DFT results

According to r²SCAN+rVV10, YPTeS3 (space group P-1) has a nearest neighbours (P–S) of 2.07 Å, a nearest neighbours (P–Te) of 2.40 Å and a nearest neighbours (Y–S) of 2.81 Å.
According to r²SCAN, Ce5Ir4 (space group Pnma) has a nearest neighbours (Ce–Ir) of 2.76 Å and a nearest neighbours (Ir–Ir) of 2.78 Å.
At the r²SCAN level, Ga$_{2}$Na$_{2}$O$_{3}$ (space group C2/m) shows a nearest neighbours (Ga–O) of 1.90 Å and a nearest neighbours (Na–O) of 2.27 Å.
At the r²SCAN level, NpCd$_{2}$Na$_{3}$S$_{6}$ (space group C2/m) shows a nearest neighbours (Np–S) of 2.63 Å, a nearest neighbours (Cd–S) of 2.73 Å and a nearest neighbours (Na–S) of 2.85 Å.
At the r²SCAN level, Sr$_{4}$Si$_{2}$O$_{7}$F$_{2}$ (space group P2$_{1}$/c) shows a nearest neighbours (Si–O) of 1.62 Å, a nearest neighbours (Sr–F) of 2.43 Å and a nearest neighbours (Sr–O) of 2.46 Å.
According to r²SCAN, Zr3IrC (space group Cmcm) has a nearest neighbours (Zr–C) of 2.32 Å and a nearest neighbours (Zr–Ir) of 2.74 Å.
According to r²SCAN+rVV10, SrNa$_{6}$Cl$_{8}$ (space group Fm$\bar{3}$m) has a nearest neighbours (Na–Cl) of 2.82 Å and a nearest neighbours (Sr–Cl) of 2.83 Å.
At the r²SCAN level, Gd2O2(SO4) (space group C2/c) shows a nearest neighbours (S–O) of 1.47 Å and a nearest neighbours (Gd–O) of 2.27 Å.
According to r²SCAN, Pt$_{6}$HfMg (space group P4/mmm) has a nearest neighbours (Mg–Pt) of 2.79 Å, a nearest neighbours (Pt–Pt) of 2.79 Å and a nearest neighbours (Hf–Pt) of 2.81 Å.
According to r²SCAN, IrRuTe$_{4}$ (space group P2$_{1}$/c) has a nearest neighbours (Ru–Te) of 2.65 Å and a nearest neighbours (Ir–Te) of 2.68 Å.
At the r²SCAN+U+rVV10 level, Cs6Fe3Br14 (space group P1) shows a nearest neighbours (Fe–Br) of 2.35 Å and a nearest neighbours (Cs–Br) of 3.46 Å.
According to r²SCAN+rVV10, C$_{9}$H$_{20}$Cl$_{2}$N$_{2}$O$_{5}$Pt (space group P$\bar{1}$) has a nearest neighbours (H–O) of 0.97 Å, a nearest neighbours (N–H) of 1.04 Å, a nearest neighbours (H–C) of 1.08 Å, a nearest neighbours (C–O) of 1.21 Å, a nearest neighbours (N–C) of 1.48 Å and a nearest neighbours (Pt–O) of 1.99 Å.
At the r²SCAN level, RuMg$_{2}$Sc (space group Immm) shows a nearest neighbours (Mg–Ru) of 2.73 Å and a nearest neighbours (Sc–Ru) of 2.80 Å.
At the r²SCAN level, AlZn$_{3}$Hf$_{3}$ (space group Imm2) shows a nearest neighbours (Zn–Zn) of 2.48 Å, a nearest neighbours (Zn–Al) of 2.49 Å and a nearest neighbours (Hf–Zn) of 2.86 Å.
At the r²SCAN level, AuAsP$_{2}$O$_{8}$ (space group C2/m) shows a nearest neighbours (P–O) of 1.48 Å, a nearest neighbours (As–O) of 1.80 Å and a nearest neighbours (Au–O) of 2.01 Å.
At the r²SCAN+rVV10 level, Y$_{2}$TlLiCl$_{8}$ (space group P2/m) shows a nearest neighbours (Li–Cl) of 2.54 Å, a nearest neighbours (Y–Cl) of 2.59 Å and a nearest neighbours (Tl–Cl) of 3.01 Å.
According to r²SCAN+rVV10, C$_{4}$H$_{7}$LiO$_{6}$ (space group P2$_{1}$/c) has a nearest neighbours (H–O) of 0.97 Å, a nearest neighbours (H–C) of 1.08 Å, a nearest neighbours (C–O) of 1.24 Å and a nearest neighbours (Li–O) of 1.92 Å.
At the r²SCAN+rVV10 level, PaCs$_{2}$Br$_{5}$Cl (space group I4mm) shows a nearest neighbours (Pa–Cl) of 2.63 Å, a nearest neighbours (Pa–Br) of 2.79 Å and a nearest neighbours (Cs–Br) of 3.87 Å.
According to r²SCAN+rVV10, C$_{18}$H$_{20}$Cl$_{6}$N$_{2}$Si$_{2}$ (space group P$\bar{1}$) has a nearest neighbours (H–C) of 1.08 Å, a nearest neighbours (C–C) of 1.34 Å, a nearest neighbours (N–C) of 1.41 Å, a nearest neighbours (N–Si) of 1.70 Å and a nearest neighbours (Si–Cl) of 2.03 Å.
At the r²SCAN level, In$_{7}$Pt$_{2}$Pu (space group I4/mmm) shows a nearest neighbours (Pt–In) of 2.76 Å and a nearest neighbours (Pu–In) of 3.20 Å.
According to r²SCAN+rVV10, Bi$_{2}$ZrMg (space group P4/mmm) has a nearest neighbours (Bi–Bi) of 3.16 Å, a nearest neighbours (Zr–Bi) of 3.17 Å and a nearest neighbours (Mg–Bi) of 3.23 Å.
According to r²SCAN, CrPd4PtP (space group P4/mmm) has a nearest neighbours (Pd–P) of 2.41 Å and a nearest neighbours (Cr–Pt) of 2.75 Å.
At the r²SCAN level, CaSi2 (space group P4332) shows a nearest neighbours (Si–Si) of 2.35 Å and a nearest neighbours (Ca–Si) of 3.13 Å.
According to r²SCAN, La$_{3}$Ge$_{2}$Cl (space group Immm) has a nearest neighbours (La–Cl) of 3.07 Å and a nearest neighbours (La–Ge) of 3.07 Å.